Computed values

a-InGaZnO$_4$ at a low density of 5.53 g/cm³, O atom (neighbours Zn at 1.87 Å (which has 3 O), Ga at 1.88 Å (4 O), In at 2.01 Å (5 O); 4.05 Å from the defect) at an O vacancy holding one H (charge 0; as H on metal; the missing O was bonded to 2 In, 1 Ga and 1 Zn; nearest metals Ga at 1.8 Å, In at 2.0 Å, In at 2.5 Å, Zn at 2.6 Å and In at 3.2 Å) / HSE06 on r2SCAN geometries (remark: not checked against measurements; a learned potential made the glass; this form is never the stable one in HSE06) / ¹⁷O Fermi contact term: -39.6 MHz / ¹⁷O hyperfine tensor eigenvalue closest to zero: -27.1 MHz / ¹⁷O hyperfine tensor eigenvalue of second-largest magnitude: -27.6 MHz / ¹⁷O hyperfine tensor eigenvalue of greatest magnitude: -64.2 MHz
amorphous In-Ga-Zn-O (In:Ga:Zn = 1:1:4), O atom (neighbours Zn at 1.96 Å (which has 4 O), In at 2.06 Å (3 O), In at 2.06 Å (4 O); 4.24 Å from the defect) at an O vacancy holding one H (charge 0; as H on metal; the missing O was bonded to 1 Ga and 2 Zn; nearest metals Ga at 1.9 Å, Zn at 2.0 Å, Zn at 2.3 Å, In at 2.8 Å and Zn at 3.5 Å) / HSE06 on r2SCAN geometries (remark: not checked against measurements; a learned potential made the glass; it may ionize in a larger cell; this form is never the stable one in HSE06) / ¹⁷O Fermi contact term: -64.0 MHz / ¹⁷O hyperfine tensor eigenvalue closest to zero: -45.0 MHz / ¹⁷O hyperfine tensor eigenvalue of second-largest magnitude: -45.0 MHz / ¹⁷O hyperfine tensor eigenvalue of greatest magnitude: -103 MHz
amorphous Ga-Zn oxide (Ga:Zn = 2:1), O atom (neighbours Ga at 1.89 Å (which has 4 O), Ga at 1.95 Å (5 O), Ga at 1.98 Å (5 O); 3.2 Å from the defect) at an O vacancy holding one H (charge 0; as H on metal; the missing O was bonded to 2 Ga and 1 Zn; nearest metals Zn at 1.7 Å, Ga at 1.8 Å, Ga at 2.2 Å, Zn at 3.8 Å and Zn at 3.8 Å) / LAK on r2SCAN geometries (remark: not checked against measurements; a learned potential made the glass; the structure isn't a minimum in HSE06; it may ionize in a larger cell; this form is never the stable one in HSE06) / ¹⁷O Fermi contact term: -77.0 MHz / ¹⁷O hyperfine tensor eigenvalue closest to zero: -66.2 MHz / ¹⁷O hyperfine tensor eigenvalue of second-largest magnitude: -66.4 MHz / ¹⁷O hyperfine tensor eigenvalue of greatest magnitude: -98.4 MHz
a-GaZnO (Ga:Zn = 1:2), O atom (neighbours Zn at 1.93 Å (which has 2 O), Zn at 1.94 Å (4 O), Ga at 2.04 Å (4 O), Zn at 2.14 Å (4 O); 2.66 Å from the defect) at an O vacancy holding one H (charge 0; as H on metal; the missing O was bonded to 1 Ga and 3 Zn; nearest metals Ga at 2.0 Å, Zn at 2.0 Å, Zn at 2.5 Å, Zn at 2.5 Å and Zn at 2.8 Å) / LAK on r2SCAN geometries (remark: not checked against measurements; a learned potential made the glass; this form is never the stable one in HSE06) / ¹⁷O Fermi contact term: -25.4 MHz / ¹⁷O hyperfine tensor eigenvalue closest to zero: -16.8 MHz / ¹⁷O hyperfine tensor eigenvalue of second-largest magnitude: -17.1 MHz / ¹⁷O hyperfine tensor eigenvalue of greatest magnitude: -42.2 MHz
amorphous Ga-Zn oxide (Ga:Zn = 5:1), O atom (neighbours Ga at 1.82 Å (which has 4 O), Zn at 1.90 Å (4 O), Zn at 1.92 Å (4 O); 2.69 Å from the defect) at an O vacancy holding two H (charge +1; as two H on metals; the missing O was bonded to 2 Ga and 1 Zn; nearest metals Ga at 1.8 Å, Ga at 2.2 Å, Zn at 2.3 Å, Ga at 2.9 Å and Ga at 3.2 Å) / LAK on r2SCAN geometries (remark: a learned potential made the glass; the structure isn't a minimum in HSE06; this form is never the stable one in HSE06) / ¹⁷O Fermi contact term: -22.6 MHz / ¹⁷O hyperfine tensor eigenvalue closest to zero: -11.9 MHz / ¹⁷O hyperfine tensor eigenvalue of second-largest magnitude: -12.0 MHz / ¹⁷O hyperfine tensor eigenvalue of greatest magnitude: -44.1 MHz
amorphous In-Ga-Zn-O (In:Ga:Zn = 1:4:1), O atom (neighbours Ga at 1.83 Å (which has 4 O), Ga at 1.86 Å (3 O), Ga at 1.89 Å (4 O); 4.01 Å from the defect) at an O vacancy holding one H (charge 0; as H on metal; the missing O was bonded to 1 In, 1 Ga and 1 Zn; nearest metals Zn at 2.3 Å, Ga at 2.4 Å, In at 2.6 Å, Ga at 2.9 Å and Zn at 3.1 Å) / HSE06 on r2SCAN geometries (remark: not checked against measurements; a learned potential made the glass; this form is never the stable one in HSE06) / ¹⁷O Fermi contact term: -61.5 MHz / ¹⁷O hyperfine tensor eigenvalue closest to zero: -47.9 MHz / ¹⁷O hyperfine tensor eigenvalue of second-largest magnitude: -48.3 MHz / ¹⁷O hyperfine tensor eigenvalue of greatest magnitude: -88.1 MHz
a-InGaO (In:Ga = 1:2), O atom (neighbours Ga at 1.79 Å (which has 4 O), In at 2.06 Å (4 O), In at 2.19 Å (6 O); 2.96 Å from the defect) at an O vacancy (charge +1; the missing O was bonded to 1 In and 2 Ga; nearest metals Ga at 2.0 Å, In at 2.0 Å, Ga at 2.5 Å, Ga at 3.0 Å and Ga at 3.4 Å) / LAK on r2SCAN geometries (remark: not checked against measurements; a learned potential made the glass; this form is never the stable one in HSE06) / ¹⁷O Fermi contact term: -63.6 MHz / ¹⁷O hyperfine tensor eigenvalue closest to zero: -53.8 MHz / ¹⁷O hyperfine tensor eigenvalue of second-largest magnitude: -54.5 MHz / ¹⁷O hyperfine tensor eigenvalue of greatest magnitude: -82.5 MHz
a-InZnO (In:Zn = 5:1), O atom (neighbours In at 2.10 Å (which has 5 O), In at 2.17 Å (5 O), In at 2.27 Å (6 O), In at 2.34 Å (5 O); 2.79 Å from the defect) at an O vacancy with one H 3.6 Å away (charge 0; as H on metal; the missing O was bonded to 4 In; the metals nearest to the vacant site are In at 2.0 Å, In at 2.2 Å, In at 2.4 Å, In at 2.5 Å and In at 3.5 Å) / LAK on r2SCAN geometries (remark: not checked against measurements; a learned potential made the glass; it may ionize in a larger cell; this form is never the stable one in HSE06) / ¹⁷O Fermi contact term: -42.4 MHz / ¹⁷O hyperfine tensor eigenvalue closest to zero: -35.0 MHz / ¹⁷O hyperfine tensor eigenvalue of second-largest magnitude: -35.5 MHz / ¹⁷O hyperfine tensor eigenvalue of greatest magnitude: -56.6 MHz
amorphous In-Ga-Zn-O (In:Ga:Zn = 2:1:1), O atom (neighbours Ga at 1.91 Å (which has 4 O), In at 2.21 Å (5 O), In at 2.22 Å (6 O), In at 2.29 Å (6 O); 3.23 Å from the defect) at an O vacancy holding one H (charge 0; as H on metal; the missing O was bonded to 2 In and 1 Ga; nearest metals In at 1.7 Å, Ga at 2.0 Å, In at 2.2 Å, Zn at 3.8 Å and In at 3.9 Å) / r²SCAN (remark: not checked against measurements; a learned potential made the glass; it may ionize in a larger cell; this form is never the stable one in HSE06) / ¹⁷O Fermi contact term: -73.0 MHz / ¹⁷O hyperfine tensor eigenvalue closest to zero: -60.0 MHz / ¹⁷O hyperfine tensor eigenvalue of second-largest magnitude: -60.0 MHz / ¹⁷O hyperfine tensor eigenvalue of greatest magnitude: -99.0 MHz
amorphous In-Ga-Zn oxide (In:Ga:Zn = 1:2:1), O atom (neighbours Ga at 1.85 Å (which has 3 O), Ga at 1.91 Å (4 O), Ga at 2.04 Å (5 O); 2.05 Å from the defect) at an O vacancy with one H 2.0 Å away (charge 0; as H on metal; the missing O was bonded to 2 Ga and 1 Zn; the metals nearest to the vacant site are Ga at 1.6 Å, Zn at 2.1 Å, Ga at 2.3 Å, Ga at 3.1 Å and Zn at 3.1 Å) / HSE06 on r2SCAN geometries (remark: not checked against measurements; a learned potential made the glass; this form is never the stable one in HSE06) / ¹⁷O Fermi contact term: -34.8 MHz / ¹⁷O hyperfine tensor eigenvalue closest to zero: -26.0 MHz / ¹⁷O hyperfine tensor eigenvalue of second-largest magnitude: -26.6 MHz / ¹⁷O hyperfine tensor eigenvalue of greatest magnitude: -51.9 MHz
a-InZnO (In:Zn = 1:2), O atom (neighbours Zn at 1.96 Å (which has 4 O), Zn at 1.98 Å (4 O), Zn at 2.01 Å (5 O), In at 2.12 Å (4 O); 3.17 Å from the defect) at an O vacancy with one H 2.0 Å away (charge 0; as H on metal; the missing O was bonded to 2 In and 2 Zn; the metals nearest to the vacant site are Zn at 1.9 Å, In at 2.0 Å, In at 2.2 Å, Zn at 3.0 Å and Zn at 3.3 Å) / r²SCAN (remark: not checked against measurements; a learned potential made the glass; it may ionize in a larger cell; this form is never the stable one in HSE06) / ¹⁷O Fermi contact term: -42.0 MHz / ¹⁷O hyperfine tensor eigenvalue closest to zero: -32.9 MHz / ¹⁷O hyperfine tensor eigenvalue of second-largest magnitude: -33.0 MHz / ¹⁷O hyperfine tensor eigenvalue of greatest magnitude: -60.0 MHz
amorphous In-Ga-Zn-O (In:Ga:Zn = 1:1:2), O atom (neighbours Zn at 1.90 Å (which has 4 O), Zn at 1.94 Å (4 O), Zn at 2.06 Å (4 O), In at 2.28 Å (4 O); 3.19 Å from the defect) at an O vacancy with one H 4.7 Å away (charge 0; as H on metal; the missing O was bonded to 1 In and 2 Zn; the metals nearest to the vacant site are In at 1.6 Å, Zn at 2.2 Å, Zn at 2.4 Å, Zn at 3.1 Å and Ga at 3.4 Å) / HSE06 on r2SCAN geometries (remark: not checked against measurements; a learned potential made the glass; it may ionize in a larger cell; this form is never the stable one in HSE06) / ¹⁷O Fermi contact term: -65.0 MHz / ¹⁷O hyperfine tensor eigenvalue closest to zero: -48.7 MHz / ¹⁷O hyperfine tensor eigenvalue of second-largest magnitude: -48.9 MHz / ¹⁷O hyperfine tensor eigenvalue of greatest magnitude: -97.3 MHz
amorphous In-Ga-Zn-O (In:Ga:Zn = 1:3:6), O atom (neighbours Ga at 1.85 Å (which has 3 O), Zn at 2.02 Å (6 O), Zn at 2.17 Å (4 O), In at 2.25 Å (5 O); 2.42 Å from the defect) at an O vacancy with one H 2.8 Å away (charge 0; as H on metal; the missing O was bonded to 2 In, 1 Ga and 1 Zn; the metals nearest to the vacant site are In at 1.2 Å, Zn at 1.9 Å, Ga at 2.5 Å, In at 3.2 Å and Zn at 3.4 Å) / r²SCAN (remark: not checked against measurements; a learned potential made the glass; it may ionize in a larger cell; this form is never the stable one in HSE06) / ¹⁷O Fermi contact term: -46.6 MHz / ¹⁷O hyperfine tensor eigenvalue closest to zero: -39.6 MHz / ¹⁷O hyperfine tensor eigenvalue of second-largest magnitude: -39.7 MHz / ¹⁷O hyperfine tensor eigenvalue of greatest magnitude: -60.6 MHz
amorphous In-Ga-Zn-O (In:Ga:Zn = 3:1:1), O atom (neighbours Ga at 1.92 Å (which has 3 O), Zn at 1.96 Å (4 O), In at 2.06 Å (5 O), In at 2.31 Å (5 O); 2.42 Å from the defect) at an O vacancy with one H 2.9 Å away (charge 0; as H on metal; the missing O was bonded to 2 In, 1 Ga and 1 Zn; the metals nearest to the vacant site are Ga at 1.6 Å, In at 2.2 Å, In at 2.3 Å, Zn at 2.4 Å and Ga at 3.2 Å) / LAK on r2SCAN geometries (remark: not checked against measurements; a learned potential made the glass; the structure isn't a minimum in HSE06; it may ionize in a larger cell; this form is never the stable one in HSE06) / ¹⁷O Fermi contact term: -66.7 MHz / ¹⁷O hyperfine tensor eigenvalue closest to zero: -53.0 MHz / ¹⁷O hyperfine tensor eigenvalue of second-largest magnitude: -53.5 MHz / ¹⁷O hyperfine tensor eigenvalue of greatest magnitude: -93.5 MHz
a-InGaO (In:Ga = 1:1), O atom (neighbours Ga at 1.85 Å (which has 4 O), Ga at 1.89 Å (4 O), In at 2.15 Å (3 O); 3.87 Å from the defect) at an O vacancy holding one H (charge 0; as H on metal; the missing O was bonded to 3 In and 1 Ga; nearest metals Ga at 2.1 Å, In at 2.5 Å, In at 2.7 Å, In at 3.2 Å and In at 3.2 Å) / LAK on r2SCAN geometries (remark: not checked against measurements; a learned potential made the glass; this form is never the stable one in HSE06) / ¹⁷O Fermi contact term: -51.4 MHz / ¹⁷O hyperfine tensor eigenvalue closest to zero: -42.0 MHz / ¹⁷O hyperfine tensor eigenvalue of second-largest magnitude: -42.3 MHz / ¹⁷O hyperfine tensor eigenvalue of greatest magnitude: -70.0 MHz